First-principles data

We ran RPBE on r2SCAN geometries on dissolved Li in Cu [Fm-3m] (remark: the same calculation in r2SCAN missed its lab check on differences between solutes) and found that its Q_vac (equilibrium, from the most stable site) is 1.57 eV.
We ran PBE0-D3(BJ)//ωB97X-D3(BJ) on gaseous BMe2(PH3) (name: dimethyl(phosphine)boron) (remark: not checked against measurements) and found that its vertical IP is 6.10 eV, its adiabatic IP is 5.64 eV, its AEA is 0.30 eV and its anion vertical detachment energy is 2.15 eV.
We ran r2SCAN+rVV10 on an isolated Mo adatom on Ta(110) whose top layer contains Sb at a fraction of 1/4 (remark: the adatom is metastable, as it's lower once it enters or rearranges the surface; the adatom is partly embedded, or the surface buckles under it; the added element's arrangement is assumed) and found that its distance to the closest Ta atom at the energetically most favorable site is 2.43 Å, its had at the global-minimum site (zero at the clean surface's outermost atom) is 1.10 Å, its Bader partial charge at the energetically preferred site is -0.39 e and its abs(ms) of the adatom from Hirshfeld partitioning, lowest-energy adsorption site is 0.00 μB.
We ran r2SCAN with HSE06 band edges on Ti on Zr's site in HfZrO4 [Cmmm] (with the pure elements as reservoirs) (remark: not checked against measurements) and found that its formation energy for EF in the middle of the band gap is 1.42 eV and its preferred defect charge q with the electron chemical potential at mid-gap is 0.00 e.
When a Si atom (in Cl2Si; bonded to 2 Cl, and to 3 Rh of the surface) of reacted SiH2Cl2 (split into Cl2Si (on Rh) and 2 × H (on Rh)) on bare Rh(111) (coverage 1.01 per nm²) is calculated with RPBE ΔSCF on r2SCAN+rVV10 geometries (remark: its lab check passed, but had no case like this; other products may be lower), the Si 2p3/2 binding energy (referenced to the Fermi level, calibrated to one measured line) is 100.41 eV.
We ran HSE06 on C14 Laves phase Cu3Mg2Si (remark: not checked against measurements) and found that its SF, summed over both spins is 20.4 Å⁻², its average carrier speed at the Fermi level is 10.1 ×10⁵ m/s and its Fermi-level DOS per atom is 0.182 states/(eV atom).
We ran rev-vdW-DF2 on RuH2(PF3)2 on CsCl-structured RuSi(110), mixed Ru/Si termination and found that its net QTAIM charge on the adsorbate is -0.56 e, its ΔWF on adsorption, 0.97 nm² per adsorbate is 0.54 eV and its maximum harmonic vibrational wavenumber of the adsorbate is 1516 cm⁻¹.
When a surface Ir atom (bonded to 9 Ir, and to In of the adsorbate; level with the adsorbate-free surface's top heavy atom; one of 3 alike) beside reacted InMe3 (split into CH3In (on Ir) and 2 × CH3 (on Ir)) on bare Ir(111) (coverage 0.98 per nm²) is calculated with RPBE ΔSCF on r2SCAN+rVV10 geometries (remark: its lab check passed, but had no case like this; other products may be lower), the Ir 4f7/2 binding energy (referenced to the Fermi level, calibrated to one measured line) is 60.31 eV and the Ir 4f7/2 BE shift from the substrate signal is -0.50 eV.
We ran PBEsol on interstitial B in wurtzite GaN [P63mc] (in the lowest form on its migration path) (remark: a rival form or path lies close; not checked against measurements) and found that its charge-state +1 relaxation volume, Fermi level pinned to the valence band edge is 13.9 Å3 and its defect relaxation volume in charge state +1 at EF = E_CBM is 19.5 Å3.
We ran r²SCAN on an O atom (bonded to 1 In, 1 Ga and 1 Zn at 1.80 to 2.19 Å) in amorphous InGaZnO4 (cooled at 3 K/ps) (defect-free, quenched sample 4) (remark: such values missed their lab check; a learned potential made the glass) and found that its C_Q(¹⁷O) is -4.20 MHz and its asymmetry parameter η of the electric field gradient tensor is 0.63.
We ran a mean-field microkinetic model on RPBE//rev-vdW-DF2 (worse than guessing on published processes) on plasma-free ALD of Mo metal on Mo(110) by successive pulses of MoCl5, NH3 and H2 (doses: 10 Pa for 2 s then 100 Pa for 10 s then 100 Pa for 10 s, with 5 s purges) (remark: this model missed its lab check) and found that its lower limit of the ALD temperature window (scanned from 50 to 400 °C) is 350 °C and its upper edge of the ALD window within the scanned range of 50 to 400 °C is 350 °C.
When the band of the Si-H stretch of SiH2 bonded to C and Ge (2 modes per cell) at the reacting site after the step SiH3CH3(g) → SiH2CH3* + H* (at the two atoms of one dimer (bare Ge and bare Ge)) on (001) face of silicon (2×1 structure, rest of the surface covered with H) (2.4 nm² cell) is calculated with r2SCAN+rVV10 (remark: the product may have lower forms), the ω_harm (lowest mode of the band) is 2178 cm⁻¹, the harmonic vibrational frequency of the band's highest mode is 2196 cm⁻¹, the harmonic infrared absorption frequency for surface-normal polarisation is 2196 cm⁻¹ and the IR frequency in the harmonic approximation, with the E-field along the surface is 2182 cm⁻¹.